LDA run on RhPt₃ [I4/mmm] finished: density of states within about 0.2 eV of the Fermi energy = 1.871 states/eV per atom, mean carrier speed at the Fermi energy = 3.543 10⁵ m/s
HISS run on Hf2Zr3C5 [C2/m], (100) surface, 4.7 Å film finished: density of states within about 0.2 eV of the Fermi energy = 0.715 states/eV per atom
r²SCAN+rVV10 run on MoCoNi₂ [Cmcm], (001)-oriented surface, 8.3 Å slab finished: density of states within about 0.2 eV of the Fermi energy = 0.824 states/eV per atom
PBEsol run on BaFeN₃ [C2/m], (010)-oriented surface, 6.6 Å slab (remark: doubtful) finished: density of states within about 0.2 eV of the Fermi energy = 0.276 states/eV per atom, spin polarization near E_F = -37.99 %, maximum atom-resolved spin moment = 0.433 μB
rev-vdW-DF2 run on V₅Al [Cmmm] finished: density of states within about 0.2 eV of the Fermi energy = 1.021 states/eV per atom
r²SCAN run on Mg3Sc3Pd2Au, (10-10) film, about 12 Å thick (on the ordered crystal's own axes) finished: density of states within about 0.2 eV of the Fermi energy = 0.797 states/eV per atom
v2-sregTM run on ZrTiSn [P4/nmm] finished: density of states within about 0.2 eV of the Fermi energy = 0.966 states/eV per atom
r²SCAN+SOC run on Mo2ReSSe5 [Cm], sheet, 1 layer (remark: doubtful: the average over energy may be far from the value at the Fermi level itself, and can even change the other way) finished: density of states within about 0.2 eV of the Fermi energy = 0.583 states/eV per atom
PBEsol run on MgZrPdCu [F-43m], (110)-oriented surface, 6.8 Å slab (remark: doubtful) finished: density of states within about 0.2 eV of the Fermi energy = 0.633 states/eV per atom
HISS run on NbIr₈ [I4/mmm] finished: density of states within about 0.2 eV of the Fermi energy = 0.569 states/eV per atom
BEEF-vdW run on Ir2NiO6 [P42/mnm], (001) surface, 13.9 Å film finished: density of states within about 0.2 eV of the Fermi energy = 0.529 states/eV per atom, spin polarization near E_F = -4.78 %, maximum atom-resolved spin moment = 1.316 μB
HSE06 run on Y₅PtSe₄ [I4/mmm], (100)-oriented surface, 4.0 Å slab finished: density of states within about 0.2 eV of the Fermi energy = 0.803 states/eV per atom
HSE06 run on Sr2Au [Pnnm], (001) surface, 11.2 Å film finished: density of states within about 0.2 eV of the Fermi energy = 0.518 states/eV per atom
r²SCAN run on Y₂Cu₂Ga [Cmmm], (110)-oriented surface, 11.6 Å slab finished: density of states within about 0.2 eV of the Fermi energy = 0.582 states/eV per atom
r²SCAN+rVV10 run on rock-salt tin monoarsenide [Fm-3m], (110)-oriented surface, 8.1 Å slab (remark: doubtful) finished: density of states within about 0.2 eV of the Fermi energy = 0.495 states/eV per atom
r²SCAN run on Mg₂Sc₂Pt₃ [R-3m] finished: density of states within about 0.2 eV of the Fermi energy = 0.517 states/eV per atom